First-principles data

LiTlS (space group R-3m)
functional: vdW-DF-cx
formation energy: -0.84 eV atom⁻¹

V3C8O6 (space group P-31m)
functional: r2SCAN
formation energy: -1.29 eV atom⁻¹

BaCaHgSb2 (space group Cmc21)
functional: r²SCAN+rVV10
formation energy: -0.92 eV atom⁻¹

ScTiRuIr (space group F-43m)
functional: r2SCAN
formation energy: -0.93 eV atom⁻¹

lithium oxide (space group Fm-3m)
functional: r2SCAN
formation energy: -1.98 eV atom⁻¹
experimental value: formation enthalpy -142.3 kcal/mol (298 K)

Ni2Pt (space group Immm)
functional: r2SCAN
formation energy: -0.09 eV atom⁻¹

ScAuSi (space group F-43m)
functional: r2SCAN
formation energy: -0.74 eV atom⁻¹

Bi13Sb2 (space group C2/m)
functional: r²SCAN+rVV10
formation energy: 0.05 eV atom⁻¹